Calculated properties

Calculations on a neutral La-on-Ca antisite in Ca2La4As3N2 (I4/mmm) (33-atom cell) with LDA yield a density of states within about 0.4 eV of the Fermi level of 0.252 states/eV per atom.
Calculations on MnMo₅Ru₂C₄N₄ (P3̄m1, trigonal) (far pair) with PBEsol yield a density of states within about 0.4 eV of the Fermi level of 0.564 states/eV per atom.
With r²SCAN+D3(BJ), we obtain for Hf₃Te₂ (I4/mmm, tetragonal) a density of states within about 0.4 eV of the Fermi level of 0.503 states/eV per atom.
With r2SCAN, we obtain for a Cd atom occupying a Sb lattice site in BaAuSbSe₃ (P2₁/m, monoclinic) (1 in 4) a density of states within about 0.4 eV of the Fermi level of 0.095 states/eV per atom.
Calculations on a neutral Ir-on-Co antisite defect (site 2 of 2) in IrCo₆Ni (P6̄m2, hexagonal) (24-atom cell) with r2SCAN yield a density of states within about 0.4 eV of the Fermi level of 0.779 states/eV per atom, a spin polarisation near the Fermi level of -48.76 %, a net spin moment of the cell of 35.18 μB and a largest spin moment on one atom of 1.966 μB.
Calculations on a neutral vacant Tl site in TlCuF₃ (I4/mcm, tetragonal) (30-atom cell) with r2SCAN yield a density of states within about 0.4 eV of the Fermi level of 0.271 states/eV per atom.
Calculations on a neutral vacant Si site in Ir₇Si (Fm3̄m, cubic) (32-atom cell) with HSE06 (remark: doubtful: the k-mesh, or the interpolation on it, may be too coarse) yield a density of states within about 0.4 eV of the Fermi level of 0.571 states/eV per atom.
With PBEsol, we obtain for a Sc atom occupying a U lattice site in cubic Laves phase UAl₂ (1 in 8) a density of states within about 0.4 eV of the Fermi level of 1.712 states/eV per atom, a spin polarisation near the Fermi level of 41.38 %, a net spin moment of the cell of 15.84 μB and a largest spin moment on one atom of 1.909 μB.
With r2SCAN, we obtain for a neutral vacant Si site in LuPd₂Si₂ (I4/mmm, tetragonal) (25-atom cell) a density of states within about 0.4 eV of the Fermi level of 0.464 states/eV per atom.
With HSE06, we obtain for a Mo atom occupying a Nb lattice site in Ta₂NbSb (P4₂/mmc, tetragonal) (1 in 8) a density of states within about 0.4 eV of the Fermi level of 0.308 states/eV per atom.
Calculations on a neutral vacant Co site in Ru₂CoNi₃Al₆ (P3m1, trigonal) (48-atom cell) with OFR2 yield a density of states within about 0.4 eV of the Fermi level of 0.477 states/eV per atom.
With r2SCAN, we obtain for La₂Cu₂Ga (P4/mbm, tetragonal) a density of states within about 0.4 eV of the Fermi level of 0.681 states/eV per atom.
Calculations on a Bi atom occupying a Sb lattice site (5-fold site) in Sr₂MgPd₄Sb₃ (P4̄m2, tetragonal) (6.67% Bi) with r2SCAN yield a density of states within about 0.4 eV of the Fermi level of 0.410 states/eV per atom.
With LDA (VWN), we obtain for TaAu₄ (I4/m, tetragonal) a density of states within about 0.4 eV of the Fermi level of 0.664 states/eV per atom.
With r2SCAN, we obtain for ZnCdGa (P4/nmm, tetragonal) a density of states within about 0.4 eV of the Fermi level of 0.311 states/eV per atom.
Calculations on Ge₂MnTe₄ (R3̄m, rhombohedral) with MS0 yield a density of states within about 0.4 eV of the Fermi level of 0.358 states/eV per atom, a spin polarisation near the Fermi level of 54.27 % and a largest spin moment on one atom of 3.814 μB.
Calculations on a Se atom occupying a Bi lattice site (site 3 of 3) in Y₄SbBi₃ (P2/c, monoclinic) (1 in 12) with r²SCAN+SOC (remark: doubtful) yield a density of states within about 0.4 eV of the Fermi level of 0.187 states/eV per atom.
Calculations on a Sb atom occupying an As lattice site in La₄GeAs₂ (I4̄2d, tetragonal) (1 in 8) with r2SCAN yield a density of states within about 0.4 eV of the Fermi level of 0.804 states/eV per atom.
With r²SCAN+SOC, we obtain for a neutral Nb-on-Te antisite defect (site 2 of 3) in Nb₄GaTe₆Se₂ (Imm2, orthorhombic) (26-atom cell) a density of states within about 0.4 eV of the Fermi level of 0.465 states/eV per atom.
Calculations on CaRhBi (Pnma, orthorhombic) with PBEsol yield a density of states within about 0.4 eV of the Fermi level of 0.601 states/eV per atom, a shear modulus (Hill average) of 26.49 GPa, a Young's modulus (Hill average) of 71.64 GPa, a Poisson's ratio (Hill average) of 0.352, a longitudinal speed of sound in a polycrystal of 3.660 km/s and a transverse speed of sound in a polycrystal of 1.750 km/s.
With r2SCAN, we obtain for Co₄AgSe₈ (F4̄3m, cubic) a density of states within about 0.4 eV of the Fermi level of 0.533 states/eV per atom.
Calculations on Cu5Zn4Sn (P4/mmm) with HSE06 yield a density of states within about 0.4 eV of the Fermi level of 0.207 states/eV per atom.
With PBEsol, we obtain for a neutral vacant Ru site (site 2 of 3) in Ru₇IrSi₈ (Fmmm, orthorhombic) (32-atom cell) (remark: doubtful) a density of states within about 0.4 eV of the Fermi level of 0.196 states/eV per atom.
Calculations on a Co atom occupying an Al lattice site in Cu₃AlTe₄ (P4̄3m, cubic) (1 in 4) with r2SCAN yield a density of states within about 0.4 eV of the Fermi level of 0.483 states/eV per atom.